First-principles data

[r2SCAN+rVV10 on rescaled rev-vdW-DF2 geometries] substitutional Ir impurity at a lattice site 3.0 Å beneath the (10-10) surface of Ru (remark: the same calculation in rev-vdW-DF2 missed its lab check on pure metals): substitution energy E_sub (Ir on the Ru site, elemental solid reference states) = -0.13 eV, E_seg (vs. equivalent site 4.6 Å deep, negative when this site is preferred) = 0.12 eV
[r2SCAN on r2SCAN+rVV10 geometries] Br-doped γ-InSe (space group R3m), 2% Br on the Se sublattice, 3.4×10²⁰ cm⁻³, bulk layered crystal, charge-neutral dopants in a periodic supercell, site adjacent to 3 In (upper half of its layer in z), lattice of the undoped host from r2SCAN+rVV10, local symmetry 3m, spin-orbit omitted (remark: not checked against measurements; another form is close in energy, and other methods may prefer it): scattering potential of the dopant for conduction electrons (product of cell volume and r.m.s. matrix element, wave vector change 0.76 Å⁻¹, 0.73 eV from the band edge) = 82 eV Å³
[DD-PBE0 on HSE06 geometries] diamond-cubic Ge (Fd-3m), interstitial vanadium (V, which isn't a vacancy), at the measured lattice, charge +2, spin 3/2, about Td symmetry, nucleus: Ge with 4 Ge at 2.44 to 2.45 Å, 6.19 Å from the atom with the most spin, mean of 12 alike: spin density integrated over the atom's Voronoi cell = 0.003 electrons
[HSE06 hybrid DFT] 4H-SiC, H_i-Be_Si, 4H polytype, charge 0, spin 1/2, on the quasi-cubic site of Si, about C1 symmetry, nucleus: Be with 1 H at 1.65 Å and 3 C at 1.74 to 1.93 Å, part of the defect, 1.93 Å from the atom with the most spin: spin-up minus spin-down p occupation in the atom's PAW sphere = 0.036 electrons